Computed values

Crystal  Case  Functional  Remark  Transition-state destabilization relative to the clean surface, both energies referenced to the gas (positive = less stable) [eV]
the reaction N2H4* → 2 NH2* on Mo(110) precovered with 2.3 (EtCp) per nm²  1.75 nm² cell  RPBE//rev-vdW-DF2  the clean surface's cell may differ in width  1.38